DFT results

Crystal; Space group; System; Method; Remark; Surface energy [J/m²]
calcium zinc beryllium telluride CaZn15Be16Te32; I-4m2; (1 0 1) facet; DFT-r2SCAN; -; 0.56
Zr4Sb3; I-43d; (211) surface; DFT-r2SCAN; -; 1.28
calcium palladium germanide CaPd4Ge2; P4_2/mnm; (3 1 1) facet; DFT-r2SCAN; -; 1.26
(0 0 1) Cu2GeSe2S surface; Cc; -; DFT-r2SCAN; -; 0.38
(1 1 0) Cu2MgSiTe3Se surface; Cm; -; r²SCAN+rVV10; -; 0.53
TiGeO4; Cmmm; (100) surface; DFT-r2SCAN; -; 0.81
BaZrN2; P4/nmm; (001) surface; DFT-r2SCAN; -; 0.60
(0 0 1) stannite copper zinc germanium sulfide surface; -; -; r²SCAN+rVV10; may be polar; 1.49